{"compound": "Nb3Ru4Cu", "space_group": "I4/mmm", "system": "(100) surface, 4.4 Å film", "method": "HISS", "remark": "doubtful", "electronic density of states near the Fermi level (within about 0.2 eV) [states/eV per atom]": 0.357}
{"compound": "Rb2CaSn2Se4", "space_group": "C2/m", "system": "(010) surface, 6.2 Å film", "method": "r2SCAN meta-GGA", "remark": "doubtful: the cell's symmetry or starting geometry may have kept it from a lower structure", "ionization potential (IP) [eV]": 4.62}
{"compound": "trigonal Ru-Rh-Ga compound RuRh2Ga3", "space_group": "P-3m1", "system": "(10-10) slab, 7.3 Å thick", "method": "DFT (PBEsol)", "E_vac − E_F [eV]": 4.58}
{"compound": "Li2TlAsSe4", "space_group": "I-42m", "method": "r2SCAN meta-GGA", "Debye temperature (elastic) [K]": 181.5}
{"compound": "Mg3BN3", "space_group": "P4/mmm", "system": "neutral B vacancy, 56-atom cell", "method": "BEEF-vdW", "remark": "doubtful", "net spin magnetisation per cell [μ_B]": 0.042, "largest local spin magnetic moment μ_spin [μ_B]": 0.299}
{"compound": "cubic magnesium rhodium selenide (MgRh4Se8)", "space_group": "F-43m", "system": "(001) slab, 15.6 Å thick", "method": "r2SCAN+SOC", "remark": "doubtful: it includes the strain energy of another functional's geometry", "surface energy σ [J m⁻²]": 0.41}
{"compound": "tetragonal platinum palladium nickel silicide (PtPdNi2Si2)", "space_group": "P4mm", "method": "vdW-DF-C09", "V/N [Å3/atom]": 12.7}
{"compound": "monoclinic calcium hafnium tin nitride (Ca3HfSn2N6)", "space_group": "C2/m", "method": "WC", "remark": "doubtful: it includes the strain energy of another functional's geometry", "E_mix (ref. CaHfN2 and CaSnN2, both R-3m) [meV atom⁻¹]": 58.10}
{"compound": "Hf3Si", "space_group": "Pm-3n", "system": "Sc substituting for Hf, 1 in 24", "method": "r2SCAN meta-GGA", "lattice parameter a [Å]": 5.375, "doped-site bond distance d_avg, averaged over the 14 nearest neighbours [Å]": 3.143, "ΔV/V (per-atom volumes) [%]": 0.128}
{"compound": "orthorhombic LiPoSeS", "space_group": "F222", "method": "AM05", "electronic density of states near the Fermi level (within about 0.4 eV) [states/eV per atom]": 0.221}
{"compound": "hexagonal-diamond Ge", "system": "point defect C_Ge, 1 out of 48", "method": "DFT (PBEsol)", "lattice parameter a [Å]": 3.966, "unit-cell parameter c [Å]": 6.541, "doped-site bond distance d_avg, averaged over the 4 nearest neighbours [Å]": 2.078, "ΔV/V (per-atom volumes) [%]": -2.624}
{"compound": "rhombohedral Hf-Ti-Ni compound HfTiNi2", "space_group": "R-3m", "method": "DFT (PBEsol)", "lowest q = 0 optical phonon frequency ν_opt (minus sign if imaginary) [cm-1]": 131.4}